DFT results

- Zr3HfTi2Ge2P (space group Amm2): PET-OMAD-S (machine-learned potential) formation energy -0.96 eV/atom